compound & symmetry & case & method & remark & result \\
\hline
L12 Ni3Cr & - & - & MACE-MPA-0 (machine-learned potential) & - & lowest optical phonon at the zone centre (negative if imaginary) 180.5 cm⁻¹ \\
InCsTe2 & C2, #5 & - & DFT (PBEsol) & - & lowest optical phonon at the zone centre (negative if imaginary) 19.81 cm⁻¹; mean electronic relative permittivity 5.009; long-wavelength refractive index (mean over directions) 2.238 \\
PdMoTiHf & F-43m, #216 & in the HfTiMoCu lattice & AM05 & - & computed band gap 0.0 eV \\
Cu2ZnHfSe4 & I-42m & - & DFT (PBEsol) & - & lowest optical phonon at the zone centre (negative if imaginary) 43.83 cm⁻¹ \\
ZrNi2Cu & P4/mmm & - & MACE-MPA-0 (machine-learned potential) & without LO-TO splitting & top optical phonon 223 cm-1 \\
TiAu3NaS4 & P-43m, #215 & - & TASK & - & hole mass (harmonic mean over directions) 0.513 m_e \\
Zn4Hg3CdSe8 & P3m1, #156 & - & TASK & - & computed smallest direct gap 0.774 eV \\
AlGaHgSeTe3 & P1, #1 & - & mBEEF & - & mean electron mass 0.17 m_e \\
SnZnNb4C2 & P-6m2, #187 & - & N12 & - & density of states within about 0.2 eV of the Fermi level 0.494 states/eV per atom \\
HfCdZn & P4/nmm & - & DFT (PBEsol) & - & density of states within about 0.2 eV of the Fermi level 0.484 states/eV per atom; shear modulus (Hill average) 41.64 GPa; Young's modulus (Hill average) 108.7 GPa; elastic constant C11 155.1 GPa; elastic constant C12 56.03 GPa; elastic constant C13 72.67 GPa \\
NiPtPdSi3 & R3m, #160 & - & DFT (PBEsol) & - & density of states within about 0.2 eV of the Fermi level 0.357 states/eV per atom; shear modulus (Hill average) 35.56 GPa; Young's modulus (Hill average) 99.11 GPa; elastic constant C11 192.6 GPa; elastic constant C12 144.7 GPa; elastic constant C13 122.8 GPa \\
NiSbSe & Pmn21, #31 & - & r2SCAN meta-GGA & - & electron-phonon coupling constant λ 0.376; electrons' mean free path at 300 K 6.651 nm \\
Ta2W3Mo4 & P-3m1 & - & AM05 & doubtful & density of states within about 0.2 eV of the Fermi level 0.420 states/eV per atom \\
ZnMgLi2K2Te4 & Cm, #8 & - & r2SCAN meta-GGA & - & density 3.764 g/cm³; mean distance to the nearest neighbour 2.860 Å; lattice constant a 18.47 Å; lattice constant b 4.598 Å; lattice constant c 7.968 Å; β of the conventional cell 115.5 ° \\
CaAs2 & P21/m, #11 & - & MS0 & - & energy of formation -0.8 eV/atom \\
BeCu2Br2Cl2 & Fmm2 & - & DSH & - & computed band gap 5.8 eV \\
MgNi3Sc4 & Im-3m & - & HSE06 hybrid DFT & - & volume 17 Å³/atom \\
Ag5Sr & P6/mmm, #191 & - & DFT-LDA & without LO-TO splitting & top optical phonon 219 cm-1 \\
BaAgI2Br & C2 & - & WC & doubtful: it relaxed to a cell whose proportions differ from the given one's by over 8% & energy of formation -1.4 eV/atom \\
Mg3Cd3S2Se4 & P3m1, #156 & - & DFT (PBEsol) & without LO-TO splitting & top optical phonon 325 cm-1 \\
TiSSe & P3m1 & - & PBEsol+DMFT & - & largest lasting moment of a d shell in the paramagnet 0.081 μB; largest instantaneous moment of a d shell 1.480 μB; mass enhancement of the quasiparticles 1.065 \\
In3BN2P2 & Pm, #6 & - & DFT (PBEsol) & - & energy of formation 0.0 eV/atom \\
AlHf4C2Se & P-6m2, #187 & - & PET-OMAD-S (machine-learned potential) & - & lowest optical phonon at the zone centre (negative if imaginary) 62.76 cm⁻¹ \\
BaSrSi & P42/mmc, #131 & - & HSE06 hybrid DFT & - & computed smallest direct gap 0.252 eV \\